Computed values

[DFT-r2SCAN] Si in Fd-3m, 30° Shockley partial dislocation with an V interstitial, Burgers vector 1/6⟨112⟩, line along ⟨110⟩, glide plane (111), core structure: glide set, with its core atoms paired along the line, one defect per 15.4 Å of line: distance from V to its nearest atom (at the core, charge +1) = 2.53 Å, Löwdin charge of V (at the core, charge +1) = 0.69 e, Hirshfeld moment of V (at the core, charge +1) = 2.85 μB, distance of its best site from the core's centre (charge +1) = 1.5 Å, excess Voronoi volume of its best site in the clean core (charge +1) = 1.7 %